{"formula": "gas-phase dissociative ionization e⁻ + n-C6H14 → nBu + C2H5⁺ + 2 e⁻", "case": "parent molecule: hexane", "xc": "ωB97M-V//ωB97X-D3(BJ)", "thermochemical threshold at 0 K [eV]": 11.72}
{"formula": "formation of the ZrH₂⁺/F⁻ ion pair in electron collisions with free ZrH₂F molecules", "xc": "ωB97M-V//ωB97X-D3(BJ)", "remark": "not checked against measurements", "thermochemical threshold at 0 K [eV]": 10.46}
{"formula": "gas-phase dissociative ionization e⁻ + HfCl4(thf) → HfCl3(thf)⁺ + Cl + 2 e⁻", "case": "thf: tetrahydrofuran", "xc": "B2GP-PLYP-D3(BJ)//ωB97X-D3(BJ)", "remark": "not checked against measurements", "thermochemical threshold at 0 K [eV]": 10.48}
{"formula": "gas-phase reaction e + SnOI → SnI + O⁺ + 2e", "xc": "CCSD(T)//ωB97X-D3(BJ)", "remark": "not checked against measurements", "thermochemical threshold at 0 K [eV]": 16.82}
{"formula": "gas-phase electron-impact dissociative ionization e + VOF₃ → VF₃⁺ + O + 2e", "xc": "B2GP-PLYP-D3(BJ)//ωB97X-D3(BJ)", "remark": "not checked against measurements", "thermochemical threshold at 0 K [eV]": 16.26}
{"formula": "gas-phase dissociative electron attachment e⁻ + SiH3Et → SiH2Et + H⁻", "xc": "PBE0-D3(BJ)//ωB97X-D3(BJ)", "remark": "not checked against measurements", "thermochemical threshold at 0 K [eV]": 3.14}
{"formula": "electron-impact ion-pair formation from gas-phase Ru(CO)₂(NH₃) producing Ru(CO)(NH₃)⁻ and CO⁺", "xc": "B2GP-PLYP-D3(BJ)//ωB97X-D3(BJ)", "remark": "not checked against measurements; spin-contaminated; an electronic state is unsure", "thermochemical threshold at 0 K [eV]": 15.75}
{"formula": "fragmentation of gaseous C₃H₈ into C₂H₅ and CH₃⁻ upon electron capture", "case": "parent molecule: propane", "xc": "B2GP-PLYP-D3(BJ)//ωB97X-D3(BJ)", "remark": "not checked against measurements", "thermochemical threshold at 0 K [eV]": 3.70}